When C8H22I4N2Pb (P21/c, No. 14) is calculated with HSE06 hybrid DFT, the calculated bandgap energy is 2.83 eV.
We ran HSE06 hybrid DFT on calcium tin telluride (CaSn4Te5) (Immm, No. 71) and found that its calculated bandgap energy is 0.62 eV.
When Sc3Au2 intermetallic (P4/mbm, No. 127) is calculated with r2SCAN meta-GGA, the N(E_F) is 0.90 per eV per atom.
We ran r2SCAN meta-GGA on VBe12 (I4/mmm) and found that its magnetic moment is 0.00 μ_B/atom.